With r2SCAN, we obtain for Al₄GaAs₂Sb₃ (space group I4̄m2) (-1.5% biaxial strain in the (001) plane) a m_e* of 0.20 m_0.